* gaseous Ti(NCO)(OMe)3, name: (isocyanato)trimethoxotitanium: B2GP-PLYP-D3(BJ)//ωB97X-D3(BJ) (remark: not checked against measurements) vertical ionization energy 10.01 eV, adiabatic ionization energy 9.35 eV, vertical electron affinity -0.27 eV, adiabatic electron affinity 0.82 eV, anion vertical detachment energy 1.64 eV
* Langmuir–Hinshelwood step Al(CH₃)₂* + MoO₂Br₂* → Al(CH₃)₂Br* + MoO₂Br* on Mo(111): rev-vdW-DF2 (remark: this method puts whole depositions too far uphill) reaction energy (each species adsorbed separately) -0.33 eV
* bond scission of adsorbed CCHCHCHCHO that gives CCHCHCHCO* and H* on nickel (111): rev-vdW-DF2 C-H distance in the transition state (breaking bond) 1.70 Å, magnitude of the transition state's imaginary frequency (rigid slab) 781 cm-1, net Bader charge on the adsorbate in the transition state -0.98 e, zero-point correction to the forward barrier -0.16 eV
* bare (0001)-oriented Ru, band of the rock of CH3 bonded to N (the 3rd highest in wavenumber of 3 such; 2 modes per cell) at the reacting site before the step NMe2* + H* → HNMe2 (earlier: HNMe2 dissociates at a bond to H), 1.0 nm² cell: rev-vdW-DF2 (remark: not checked against measurements) infrared intensity (per cell, field normal to the surface) 0.0 km/mol
* alpha-quartz silica (P3₂21, #154), lithium interstitial next to a nitrogen-on-oxygen substitution (Liᵢ–N_O), charge 0: r²SCAN Bader charge of Si (one atom 1.9 Å from the defect's centre) 3.18 e, Bader charge of Si (one atom 2.1 Å from the defect's centre) 3.19 e, Bader charge of O (one atom 2.1 Å from the defect's centre) -1.64 e, Bader charge of O (mean over 3 atoms 2.7 Å from the defect's centre) -1.63 e, Bader charge of O (one atom 2.9 Å from the defect's centre) -1.63 e, Bader charge of O (one atom 3.1 Å from the defect's centre) -1.62 e
* alpha-Al2O3 (R-3c), N on O's site next to a vacancy of Al, charge -1, spin 1/2, about C1 symmetry, nucleus: O with 4 Al at 1.87 to 1.97 Å, 2.78 Å from the atom with the most spin: PBEsol on HSE06 geometries isotropic ¹⁷O hyperfine coupling a -7.36 MHz, axial ¹⁷O hyperfine coupling b (A∥ = a + 2b) -3.68 MHz, quadrupole coupling eQVzz/h of ¹⁷O 2.23 MHz, net spin on the atom (in its Voronoi cell) 0.021 electrons
* Ruddlesden-Popper phase Sr₄Zr₃O₁₀, stress-free, space group P21/c, the ideal Ruddlesden-Popper cell's axes a ≤ b: GGA-PBEsol (remark: the same calculation in r2SCAN+rVV10 missed its lab check; the Ruddlesden-Popper cell can't hold tilts that may lower it) soft-mode frequency along a 120 cm-1, soft-mode frequency along b 120 cm-1, soft-mode frequency along c 149 cm-1, soft-mode share of the ionic permittivity along a 0.12, soft-mode share of the ionic permittivity along b 0.12, soft-mode share of the ionic permittivity along c 0.22
* reaction Al(CH3)3* → Al(CH3)2* + CH3* on Al/Ni-terminated NiAl(110) precovered with 3.2 CH2CHCH2 per nm², 0.94 nm² cell: harmonic transition-state theory on rev-vdW-DF2 (remark: this method missed its lab check on clean surfaces' barriers; the saddle has no imaginary mode on a rigid slab; may be too fast, as any rise to the separated fragments isn't counted) log10 of the forward rate constant in s⁻¹ (200 °C) 7.9, log10 of the forward rate constant in s⁻¹ (300 °C) 8.5, log10 of the forward rate constant in s⁻¹ (400 °C) 8.9, log10 of the reaction probability per collision from the gas (300 °C, if the layer doesn't block it) -5.2
* interstitial carbon close to the interface of SiO₂ with the (11̄00) face of 4H-SiC, 0.1 Å into the amorphous SiO2 from interface 1, bonded to 1 C + 1 O + 1 Si at charge +2, bonded to 1 C + 3 Si at charge -2: HSE (remark: one site in one model; one charge is only metastable; this method missed its lab check) vertical level above valence band of 4H-SiC (charge -1 to -2) 3.92 eV, relaxation energy after the vertical transition (charge -1 to -2) 0.49 eV, vertical level above valence band of 4H-SiC (charge -2 to -1) 2.76 eV, relaxation energy after the vertical transition (charge -2 to -1) 0.67 eV, mass-weighted displacement ΔQ between the charge states (-1/-2) 1.4 amu^½ Å
* Cl replacing Al at the Σ11(113)[1-10] symmetric tilt GB of L1_2-Al₃Sc, substitutional at an Al site 1.3 Å from the GB plane, one solute per 1.11 nm²: r²SCAN (remark: not checked against measurements) segregation energy from a substitutional site in bulk Al3Sc (negative if bound) -0.66 eV
* gas-phase dissociation SnMe → Sn + CH3: CCSD(T)//ωB97X-D3(BJ) (remark: not checked against measurements; an atom's spin-orbit lowering may be too small) bond dissociation energy at 0 K 2.22 eV
* (100)-oriented Si₀.₅Ge₀.₅ in the 2×1 dimer reconstruction with one chemisorbed H at every dimer atom, C atom (in C5H9N2, which has no bond to the surface; bonded to H, C and N; one of 2 alike) of reacted 1,3-dimethylimidazol-2-ylidene (turned into C5H9N2 (with H from the slab, with no bond to the surface)), coverage 0.82 per nm²: r²SCAN+rVV10 (remark: one random arrangement of the alloy; other products may be lower) bond length C-H 1.08 Å, bond length C-C 1.35 Å, bond length C-N 1.39 Å, height above the adsorbate-free surface's top heavy atom 3.0 Å
* monoclinic gallium(III) oxide, copper-on-gallium substitution (CuGa), octahedral Ga site, neutral, 2 unpaired electrons, 1e20 defects/cm³: PBEsol (partly with r²SCAN force constants) + T-matrix and Boltzmann transport (remark: the same calculation in r2SCAN missed its lab check; leaves out scattering by the defect's spin or reorientation; the longest shear waves are probably too slow) mean phonon-defect scattering rate from the mass change alone (1 THz) 0.00073 ns⁻¹
* reaction Ti(CH3CH(CH3)O)* → Ti(CH3C(CH3)O)* + H* on Al-terminated γ-TiAl(110): optB88-vdW//rev-vdW-DF2 (remark: the same calculation in rev-vdW-DF2 missed its lab check; the barrier may be too low, as DFT didn't follow the whole path) activation barrier from the adsorbed reactant 0.85 eV
* β-phase Si₃N₄(0001) with surface group densities of 6.0 nm⁻² (NH₂) and 6.0 nm⁻² (NH), reaction N-H* + Zr(NEtMe)4 → N-Zr(NEtMe)3* + HNEtMe (first ligand exchange), 1.50 nm² cell: RPBE//r²SCAN+rVV10 (remark: r2SCAN+rVV10 missed its lab check on barriers) activation barrier (from the adsorbed state) 1.06 eV, transition-state energy (relative to the separated reactants) 2.34 eV, reverse barrier (from the adsorbed products) 0.26 eV
* Si(OSiH₃)₂(OCH₃)–OSiH₃ + H2O (aqueous Si–O cleavage assisted by H₃PO₄, SiO₂ cluster model), 3 further explicit waters, etchant at 1 mol/L, associative path: ωB97M-V/SMD//B3LYP-D4 (remark: this method missed its lab check) Gibbs energy barrier at 25 °C (largest rise from the reactants or any minimum reached first) 104.3 kJ/mol, log10 of the Eyring rate per bond in s⁻¹ (25 °C, 1 mol/L of etchant) -5.5, log10 of the second-order Eyring rate constant per bond in L mol⁻¹ s⁻¹ (25 °C, dilute limit) -5.5
* gas-phase reaction MoO2Br2 + SiH(NH2)3 → MoH(O)(OSi(NH2)3)Br2, second reactant: a molecular model of a hydride on nitride; surface modeled: silicon nitride: ωB97X-D3(BJ) (remark: the new group bends back onto the metal, which a surface may not allow) Si-H distance (broken bond, in the product) 3.79 Å, Si-H Mayer bond order (broken bond, in the product) 0.00, Mo-H distance (new bond in the product) 1.67 Å, Mo-H Mayer bond order (new bond in the product) 0.91, Si-O distance (new bond in the product) 1.67 Å, Si-O Mayer bond order (new bond in the product) 1.01
* bare (110) face of tungsten, reaction [C4H7O]* + Mo(PhEt)2 → [C4H7O]Mo(PhEt)* + PhEt (Mo(PhEt)2 = bis(ethylbenzene)molybdenum) at a full inhibitor layer of butanal (bound by butanal → C4H7O* + ½ H2; 4.0 per nm²), 1.48 nm² cell, gas at 10 Pa: transition-state theory on rev-vdW-DF2//r²SCAN+rVV10 (remark: not checked against measurements; a structure isn't fully relaxed; from a constrained structure, not a true saddle; the separated products may be too high; with estimated vibrations) log10 of the net rate per site in s⁻¹, ignoring competing reactions (150 °C) -18.0, log10 of the net rate per site in s⁻¹, ignoring competing reactions (250 °C) -15.2, log10 of the net rate per site in s⁻¹, ignoring competing reactions (350 °C) -13.2
* CH₃CHCH₂ on the (111) surface of copper: optB88-vdW//rev-vdW-DF2 (remark: the same calculation in rev-vdW-DF2 missed its lab check) adsorption energy (negative if bound) -0.47 eV, formation energy (against CH4(g) and H2(g)) 2.33 eV
* the gas-phase ligand exchange NbCl5 + AlI3 → NbCl4I + AlClI2: collision-limit rate theory on PW6B95-D3(BJ)//ωB97X-D3(BJ) (remark: not checked against measurements; no saddle was found, and the real rate may be far lower) log10 of an upper bound on the rate constant in cm³ molecule⁻¹ s⁻¹ (100 °C, high-pressure limit) -9.8, log10 of an upper bound on the rate constant in cm³ molecule⁻¹ s⁻¹ (200 °C, high-pressure limit) -9.7, log10 of an upper bound on the rate constant in cm³ molecule⁻¹ s⁻¹ (300 °C, high-pressure limit) -9.7, log10 of an upper bound on the rate constant in cm³ molecule⁻¹ s⁻¹ (400 °C, high-pressure limit) -9.6
* nickel-doped tetragonal Hf₀.₅Zr₀.₅O₂ (space group P42/nmc) with Ni on 6.25% of its cation sites and compensating vacancies on 3.12% of its O sites, stress-free, one quasi-random Hf15Zr15Ni2O62 cell: r²SCAN (remark: not checked against measurements; the tetragonal cell has distorted in this method) shortest edge of the pseudocubic cell 5.082 Å, middle edge of the pseudocubic cell 5.086 Å, longest edge of the pseudocubic cell 5.171 Å
* amorphous In-Ga-Zn oxide (In:Ga:Zn = 5:1:3), O atom (bonded to 3 In; 3.13 Å from the defect) at interstitial H (charge -1; as a hydroxyl; nearest metals In at 2.4 Å, In at 2.6 Å, In at 2.6 Å, Ga at 2.7 Å and In at 3.0 Å): r²SCAN (remark: not checked against measurements; a learned potential made the glass; the structure isn't a minimum in HSE06; it may ionize in a larger cell; metals trap two of the electrons, and in HSE06 such forms are almost never as stable as charge +1; without the cell's charged background, about 0.2 eV higher per unit of positive charge; with the core hole its sign may differ) initial-state O 1s binding-energy shift (relative to its element's mean in the defect-free film) -0.29 eV, initial-state O 1s binding-energy shift (relative to the same atom without the defect) -0.25 eV
* hexagonal gallium nitride (GaN) (P6₃mc, #186), Ga-site Fe at an IDB* on the (101̄0) plane, charge 0: r²SCAN (remark: not checked against measurements) segregation energy (on the site nearest the fault plane, negative if bound) -0.072 eV
* SrRh2As2 (I4/mmm), r2SCAN structure: r²SCAN mean Fermi velocity 5.24 ×10⁵ m/s